compound; symmetry; case; theory; remark; surface energy [J/m²]
alpha-GeTe; R3m; (11-20) surface, 16.9 Å film; LDA; doubtful: it includes the strain energy of another functional's geometry; 0.49